formula & case & functional & remark & log10 of the equilibrium fractional coverage of the molecular (non-dissociated) precursor state at 400 °C, ignoring its reactions \\
\hline
a-Si$_3$N$_4$ slab terminated by NH$_2$ (4.3 nm⁻²) and NH (4.3 nm⁻²) & MoCl5 adsorbed on a full inhibitor layer of CF3COOH (bound by CF3COOH + NH2* → C2O2F3* + NH3; 3.4 per nm²), less one molecule per cell,, at a gas pressure of 10 Pa, in a 1.16 nm² simulation cell & transition-state theory on optB88-vdW//r2SCAN+rVV10 & not checked against measurements; one patch of a glass that a learned potential made; the slab has a lower form; with estimated vibrations & -5.0 \\